DFT results

DFT-r2SCAN gives Al4Pd2ScY (Amm2) a single-crystal elastic constant C11 of 153 GPa, a single-crystal elastic constant C12 of 93.9 GPa, a single-crystal elastic constant C13 of 60.1 GPa, a single-crystal elastic constant C22 of 188 GPa, a single-crystal elastic constant C23 of 74.8 GPa and a single-crystal elastic constant C33 of 163 GPa.

r2SCAN+U predicts that Fe2OF3 (Imma) has a single-crystal elastic constant C44 of 20.9 GPa, a single-crystal elastic constant C55 of 40.5 GPa and a single-crystal elastic constant C66 of 60.0 GPa.

DFT-r2SCAN predicts that PdZnF4 (C2/c) has a single-crystal elastic constant C44 of 48.0 GPa, a single-crystal elastic constant C55 of 33.4 GPa, a single-crystal elastic constant C66 of 30.9 GPa, a single-crystal elastic constant C15 of -2.9 GPa, a single-crystal elastic constant C25 of -3.2 GPa and a single-crystal elastic constant C35 of -8.2 GPa.

DFT-r2SCAN predicts that InAu6Ba12 (Im-3) has a single-crystal elastic constant C11 of 32.5 GPa, a single-crystal elastic constant C12 of 7.9 GPa and a single-crystal elastic constant C44 of 5.5 GPa.

DFT-r2SCAN predicts that Ga4Au2Ca3 (C2/m) has a single-crystal elastic constant C46 of -5.4 GPa.

DFT-r2SCAN predicts that SrMgRh (Pnma) has a single-crystal elastic constant C11 of 91.5 GPa, a single-crystal elastic constant C12 of 34.2 GPa, a single-crystal elastic constant C13 of 30.9 GPa, a single-crystal elastic constant C22 of 80.0 GPa, a single-crystal elastic constant C23 of 45.4 GPa and a single-crystal elastic constant C33 of 71.4 GPa.

DFT-r2SCAN predicts that BaCu(SeO3)2 (C2/c) has a single-crystal elastic constant C44 of 33.9 GPa, a single-crystal elastic constant C55 of 16.9 GPa, a single-crystal elastic constant C66 of 12.2 GPa, a single-crystal elastic constant C15 of -9.0 GPa, a single-crystal elastic constant C25 of -12.0 GPa and a single-crystal elastic constant C35 of -15.9 GPa.

DFT-r2SCAN predicts that Bi2EuO4Cl (P4/mmm) has a single-crystal elastic constant C11 of 171 GPa, a single-crystal elastic constant C12 of 88.4 GPa, a single-crystal elastic constant C13 of 31.0 GPa, a single-crystal elastic constant C33 of 88.2 GPa, a single-crystal elastic constant C44 of 20.5 GPa and a single-crystal elastic constant C66 of 82.0 GPa.